Computed values

crystal	space group	system	functional	remark	result
wurtzite gallium(III) nitride	P6₃mc, no. 186	Os dopant on a Ga site (Os_{Ga}), spin state with total moment 2 μB for defect charge +3 and 1 μB for defect charge +2	r2SCAN	such values missed their lab check	emission width at 0 K (electron capture at charge +3) 0.35 eV
4H-carborundum	-	Au dopant on a Si site (Au_{Si}), hexagonal Si site, spin moment 2 μB in charge state -1 and 1 μB in charge state -2	HSE06	such values missed their lab check	emission width at 0 K (electron capture at charge -1) 0.30 eV; emission width at 0 K (hole capture at charge -2) 0.31 eV
monoclinic hafnium dioxide	-	Si dopant on a Hf site (Si_{Hf}), spin state with total moment 1 μB for defect charge -1 and 0 μB for defect charge -2	HISS	the host also self-traps holes; such values missed their lab check	emission width at 0 K (hole capture at charge -2) 0.65 eV
β-Si3N4	P63/m	S on N's site, on the N site with 3 Si neighbours at a mean 1.74 Å, net spin 0 μB at charge -1 and 1 μB at charge -2, in a metastable form at charge -1	HISS	it has rearranged away from the named sites; one charge is never the lowest (negative U); such values missed their lab check	emission width at 0 K (hole capture at charge -2) 0.51 eV